Q: What does harmonic transition-state theory on RPBE//rev-vdW-DF2 give for the reaction Ir(acac)3* → Ir(CH3C(O)CC(CH3)O)(acac)2* + H* on Ir(211) precovered with 4.4 Al per nm² (1.82 nm² cell, acac: acetylacetonate) (remark: may be too fast, as any rise to the separated fragments isn't counted; the reactant is unbound in this method, so this means little)?
A: The log10 of the forward rate coefficient in s⁻¹ at 200 °C is 13.0, the log10 of the forward rate coefficient in s⁻¹ at 300 °C is 13.1 and the log10 of the forward rate coefficient in s⁻¹ at 400 °C is 13.1.

Q: What does harmonic transition-state theory on r²SCAN+rVV10//rev-vdW-DF2 give for the reaction of adsorbed RhCl(CO)2 with adsorbed B to give adsorbed Rh(CO)2 and adsorbed BCl on Rh(211) pre-covered with 10.3 B atoms per nm² (lateral cell area: 1.07 nm²) (remark: the same calculation in rev-vdW-DF2 missed its lab check on clean surfaces' barriers; it may split as it lands; the surface itself rearranges; the slab's lower magnetic state isn't used; may be too fast, as any rise to the separated fragments isn't counted)?
A: The log10 of the forward rate constant in site⁻¹ s⁻¹ at 200 °C and unit coverages is 1.7, the log10 of the forward rate constant in site⁻¹ s⁻¹ at 300 °C and unit coverages is 3.8 and the log10 of the forward rate constant in site⁻¹ s⁻¹ at 400 °C and unit coverages is 5.2.